Calculated properties

Compound & Symmetry & System & Theory & Remark & Surface energy [J/m²] & observed \\
\hline
SnSiO$_{4}$(0 1 0) slab & Cmmm & 9.7 Å film & GGA-PBEsol & - & 1.35 & - \\
Ir2Co3 & Immm & (001) surface, 6.5 Å film & GGA-PBE & - & 2.69 & - \\
MoWTaTi(0 1 0) slab & Cmm2 & 4.5 Å film & EAM (force field) & - & 2.00 & - \\
NaKF$_{2}$(11-20) slab & R-3m & 8.7 Å film & GGA-PBE & doubtful: it includes the strain energy of another functional's geometry & 0.39 & - \\
tetragonal PbBaO$_{3}$(1 0 0) slab & - & 12.0 Å film & MACE-MPA-0 (machine-learned potential) & - & 0.67 & - \\
MgCuO2 & Pmn21 & (100) surface, 8.3 Å film & GGA-PBEsol & - & 1.07 & - \\
YSc2N3 & Immm & (010) surface, 7.0 Å film & GGA-PBEsol & doubtful: it includes the strain energy of another functional's geometry & 1.24 & - \\
Si$_{2}$CGe(11-20) slab & R3m & 7.1 Å film & PET-OMat-S (machine-learned potential) & - & 1.09 & - \\
face-centered cubic Cu(0 0 1) slab & - & 10.9 Å film & LDA & doubtful: it includes the strain energy of another functional's geometry & 1.93 & Cu (Fm-3m): mean surface energy 1.73 J/m² \\
NiPtCo(0 1 0) slab & Imm2 & 5.4 Å film & GGA-PBE & doubtful & 2.44 & - \\
NiIrSi$_{2}$(0 1 0) slab & Pmc2$_{1}$ & 17.9 Å film & r²SCAN & - & 2.86 & - \\
WGeSi & P4/mmm & (110) surface, 9.2 Å film & GGA-PBEsol & - & 2.19 & - \\